Simulation summary

Task: estimate the HSE06@PBE result for a sheet of 1T-HfS2 in P-3m1 (2 layers).
Answer: ionization potential 6.87 eV

Task: estimate the HSE06@PBE result for a sheet of In2O2ClBr in Pmm2 (1 layer) (remark: doubtful).
Answer: ionization potential 8.19 eV

Q: What does HSE06@PBE give for a (010) slab of Al2GaIn2P5 in Cm (film thickness 6.0 Å)?
A: The ionization potential is 5.91 eV.

Q: What does PBE give for a (10-10) slab of w-indium nitride (film thickness 12.3 Å)?
A: The ionization potential is 5.21 eV.

Q: What does LDA give for a (110) slab of rocksalt sodium bromide (film thickness 4.2 Å)?
A: The ionization potential is 6.31 eV.

Task: estimate the PBE result for the (010) surface of MgZn2O3 in Imm2 (14.5 Å film).
Answer: ionization potential 6.16 eV

Task: estimate the PBEsol result for a (11-20) slab of wurtzite cadmium telluride in P63mc (film thickness 4.6 Å).
Answer: ionization potential 5.56 eV
As measured, CdTe (F-43m) has an ionisation energy of 5.78 eV.

Task: estimate the r²SCAN result for a (11-20) slab of In4NP3 in R3m (film thickness 4.1 Å).
Answer: ionization potential 5.67 eV

Task: estimate the r²SCAN+rVV10 result for a (010) slab of VNbO5 in Cm (film thickness 5.5 Å).
Answer: ionization potential 6.86 eV

Task: estimate the r²SCAN result for substitutional Si (Si_P) in a sheet of P (phosphorus) (substituted fraction x = 1/32).
Answer: ionization potential 5.94 eV

Q: What does r²SCAN+rVV10 give for a sheet of Ge2SbBiS5 in P3m1 (1 layer) (remark: doubtful)?
A: The ionization potential is 5.89 eV.

Task: estimate the LDA result for the (001) surface of gamma-SnF2 in P41212 (10.2 Å film).
Answer: ionization potential 5.72 eV

Q: What does r²SCAN give for the (100) surface of Ga5As2Sb3 in Imm2 (8.4 Å film)?
A: The ionization potential is 4.91 eV.

Task: estimate the PBEsol result for a (001) slab of B1 sodium chloride (film thickness 11.2 Å).
Answer: ionization potential 6.71 eV
When NaCl (Fm-3m) is measured, the ionisation energy is 8.54 eV (photoelectric threshold).

Task: estimate the PBE result for a (100) slab of HfTiO4 (hafnium titanate) in C2/m (film thickness 15.4 Å).
Answer: ionization potential 6.04 eV

Q: What does PBE+D3(BJ)+SOC give for a sheet of SnSSe in P-3m1 (2 layers)?
A: The ionization potential is 5.94 eV.

Task: estimate the PBEsol result for a (010) slab of Au2S3 (auric sulfide) in Fdd2 (film thickness 7.1 Å).
Answer: ionization potential 5.27 eV

Q: What does PBEsol give for a (100) slab of TiGeO4 in Imm2 (film thickness 3.7 Å)?
A: The ionization potential is 8.11 eV.

Task: estimate the vdW-DF-cx result for the (010) surface of TiSiO4 in Cmmm (6.3 Å film).
Answer: ionization potential 7.77 eV

Task: estimate the LAK result for a (100) slab of Al2O3 (aluminum oxide) (thickness t ≈ 12 Å).
Answer: ionization potential 7.33 eV

Q: What does HSE06 give for an atomically thin sheet of Al2TeSe in R3m (N = 4 layers) (remark: doubtful)?
A: The ionization potential is 5.73 eV.

Task: estimate the RPBE+D3 result for a (110) slab of half-Heusler lithium zinc nitride (film thickness 7.0 Å).
Answer: ionization potential 2.70 eV

Task: estimate the HSE06@PBE result for a (11-20) slab of Ba2PCl in R-3m (film thickness 4.6 Å).
Answer: ionization potential 3.33 eV

Task: estimate the WC result for an atomically thin sheet of CdCl2 (cadmium chloride) in R-3m (N = 4 layers).
Answer: ionization potential 7.92 eV

Task: estimate the HSE06@PBE result for a (001) slab of ZrSiO4 (zirconium silicate) (thickness t ≈ 13 Å).
Answer: ionization potential 8.72 eV

Task: estimate the r²SCAN result for an atomically thin sheet of TiSSe in P63mc (N = 2 layers) (remark: doubtful).
Answer: ionization potential 6.49 eV

Q: What does r²SCAN give for a (100) slab of Zn4Se2TeS in I-42m (film thickness 14.2 Å)?
A: The ionization potential is 4.80 eV.

Q: What does PBE0@PBE give for a (010) slab of AlGa2As3 in Imm2 (film thickness 12.2 Å)?
A: The ionization potential is 5.83 eV.

Q: What does PBEsol give for a (11-20) slab of SnSi2 in P3m1 (H-passivated thin film, t = 4.1 Å)?
A: The ionization potential is 5.01 eV.

Task: estimate the HSE06@PBE result for the (0001) surface of lonsdaleite (C) in P63/mmc (10.4 Å film, hydrogen-capped).
Answer: ionization potential 3.81 eV

Q: What does rVV10 give for a (001) slab of rutile magnesium fluoride in P42/mnm (film thickness 7.6 Å)?
A: The ionization potential is 7.90 eV.

Task: estimate the PBE result for a (100) slab of Al2Ga2InSb5 in Imm2 (film thickness 8.9 Å).
Answer: ionization potential 4.69 eV